First-principles data

Q: What does r²SCAN+rVV10 give for orthorhombic CsNaSnO<sub>3</sub> in Cmcm, orthorhombic?
A: The mean atomic volume is 16.9 Å³ per atom.

Task: estimate the r2SCAN result for hexagonal LiYSn in P6<sub>3</sub>mc, hexagonal.
Answer: mean atomic volume 23.3 Å³ per atom

Q: What does r²SCANh give for tetragonal ZnBe<sub>4</sub>O<sub>5</sub> in I-4, tetragonal?
A: The total magnetic moment per atom is 0.00 μB per atom.

Task: estimate the r2SCAN result for Hf2Al3 in Fdd2.
Answer: ΔE<sub>f</sub> -0.48 eV per atom

Task: estimate the r2SCAN result for Fe3Cr5S12 in P3.
Answer: theoretical lowest direct bandgap 0.34 eV

Task: estimate the r2SCAN result for cubic MnPd<sub>3</sub> in Fm-3m, cubic.
Answer: theoretical VBM–CBM gap 0.00 eV

Q: What does r2SCAN give for orthorhombic MnAs<sub>2</sub> in I2<sub>1</sub>2<sub>1</sub>2<sub>1</sub>, orthorhombic?
A: The mean atomic volume is 22.4 Å³ per atom.

Q: What does HSE06 give for KTlSe in F-43m?
A: The mean atomic volume is 49.3 Å³ per atom.